gas-phase reaction Hf(CH3O)3Cp + SiH(NH2)3 → HfH(CH3O)2Cp + Si(NH2)3(OCH3), second reactant: a molecular model of a hydride on nitride; surface modeled: silicon nitride by ωB97X-D3(BJ) → Hf-H distance (new bond in the first product) 1.86 Å, Hf-H Mayer bond order (new bond in the first product) 0.96, Hirshfeld charge on the Hf in the first product 0.62 e, Si-O distance (new bond in the second product) 1.65 Å, Si-O Mayer bond order (new bond in the second product) 1.14, Hirshfeld charge on the Si in the second product 0.49 e
amorphous oxide with a metal composition of In:Ga:Zn = 2:1:3, In atom (bonded to 6 O at 2.12 to 2.51 Å), pristine, quenched model 2 by DFT (r2SCAN) (remark: such values missed their lab check, which had only other elements; a learned potential made the glass) → quadrupole coupling C_Q of ¹¹⁵In 211 MHz, field-gradient asymmetry η 0.34
Si0.5Ge0.5(100)-(2×1), with one H on each dimer atom, etch step (*Si)2(*SiH)Ge(OH) + H2O(g) → (*Si)2Ge(OH)2 + *SiH2 (H2O breaking the Ge-Si dimer bond), at the Ge that starts bonded to O at 1.81, Si at 2.40, Si at 2.42 and Si at 2.46 Å, whose 2.46 Å bond breaks, 1.22 nm² cell by r2SCAN+rVV10 (remark: this method missed its lab check on barriers; one random arrangement of the alloy) → activation barrier (from the adsorbed state) 1.47 eV, transition-state energy (relative to the separated reactants) 0.95 eV, reverse barrier 1.32 eV
reduced-density amorphous InGaZnO4 (ρ = 4.75 g cm⁻³), O atom (bonded to 2 Ga and 1 Zn; 3.48 Å from the defect) at interstitial H (charge +1; as a hydroxyl; nearest metals Ga at 2.4 Å, Zn at 2.5 Å, Zn at 2.7 Å, Zn at 2.7 Å and Zn at 3.2 Å) by HSE06 on r2SCAN geometries (remark: such values missed their lab check; a learned potential made the glass) → quadrupole coupling C_Q of ¹⁷O 5.04 MHz
gas-phase dissociation RuCp(CO)2 → Ru(CO)2 + Cp by r2SCAN-D4//ωB97X-D3(BJ) (remark: not checked against measurements) → bond dissociation energy at 0 K 4.03 eV
ZnS (F-43m), twin lamella three spacings thick on (111), both faces together by PBEsol on r2SCAN geometries (remark: not checked against measurements) → fault energy 11.9 mJ/m²
amorphous Al2O3 surface bearing 7.2 OH groups per nm², reaction O-H* + SiMe3(NMe2) → O-SiMe3* + HNMe2 (SiMe3(NMe2) = (dimethylamino)trimethylsilane), surface cell area 1.11 nm² by optB88-vdW//r2SCAN+rVV10 (remark: not checked against measurements; one patch of a glass that a learned potential made; the slab has a lower form) → reaction energy (from the separated reactants to the separated products) -1.10 eV
Al(acac)Cl2 adsorbed on Al-terminated θ-CuAl2(001), acac: acetylacetonate by rev-vdW-DF2 (remark: this method missed its lab check on binding energies; an adsorbate has partly split) → harmonic free energy of adsorption at 10 Pa (200 °C) -0.55 eV, harmonic free energy of adsorption at 10 Pa (300 °C) -0.24 eV, harmonic free energy of adsorption at 10 Pa (400 °C) 0.07 eV